Computed values

compound & case & theory & remark & Arrhenius activation energy of the gaseous product's desorption step, 250 °C [eV] & common logarithm of k$_{des}$ in s⁻¹ for the volatile product at 250 °C \\
\hline
amorphous SiO2 with 4.1 OH per nm² & reaction O-H* + SiMe2(C2H4CF3)(NMe2) → O-SiMe2(C2H4CF3)* + HNMe2 (SiMe2(C2H4CF3)(NMe2) = (dimethylamino)dimethyl(3,3,3-trifluoropropyl)silane), 1.45 nm² cell, gas at 10 Pa & transition-state theory on optB88-vdW//r2SCAN+rVV10 & not checked against measurements; one patch of a glass that a learned potential made; the slab has a lower form & 0.47 & 11.3 \\